{"formula": "thermal ALD of W on W(110) from W((CH3)3CN)2(N(CH3)2)2, then AlH3(N(CH3)3)", "case": "doses: 10 Pa for 2 s then 100 Pa for 10 s, with 5 s purges", "xc": "a mean-field microkinetic model on RPBE//rev-vdW-DF2 (worse than guessing on published processes)", "remark": "this model missed its lab check; the model has no sink for the precursor's carbon, so any that stays limits growth; the cycles deposit an excess of the co-reactant's metal, with solid AlN favoured; the co-reactant alone keeps depositing its own metal", "net areal density of W atoms added per cycle at 200 °C [atoms/nm²]": 0.00, "net areal density of W atoms added per cycle at 300 °C [atoms/nm²]": 0.00}